First-principles data

LAK on r²SCAN geometries run on amorphous InGaZnO4 (cooled at 3 K/ps), Zn atom (neighbours O at 1.92, 1.97, 1.97 and 2.12 Å; nearest metal Ga at 2.84 Å; 5.42 Å from the defect) at an O vacancy holding two H (charge +1; as H2; the missing O was bonded to 1 In, 1 Ga and 1 Zn; nearest metals In at 2.1 Å, Zn at 2.4 Å, Zn at 2.9 Å, Ga at 3.0 Å and Ga at 3.2 Å) (remark: a learned potential made the glass; it may ionize in a larger cell; this form is never the stable one in HSE06) finished: net s spin on the atom (in its PAW sphere) = 0.002 electrons, net p spin on the atom (in its PAW sphere) = 0.001 electrons, net d spin on the atom (in its PAW sphere) = 0.001 electrons